According to binary-encounter-Bethe (BEB) theory on Hartree-Fock orbitals with an ωB97M-V threshold, gaseous GeH3(OSiMe3) (name: (trimethylsiloxy)germane) (remark: not checked against measurements) has a peak total electron-impact ionization cross section of 17.1 Å² and an electron energy at the peak of the ionization cross section of 73 eV.
At the binary-encounter-Bethe (BEB) theory on Hartree-Fock orbitals with an ωB97M-V threshold level, gaseous Si(allyl)Cl3 (name: (allyl)trichlorosilane) (remark: not checked against measurements) shows a peak total electron-impact ionization cross section of 18.3 Å² and an electron energy at the peak of the ionization cross section of 73 eV.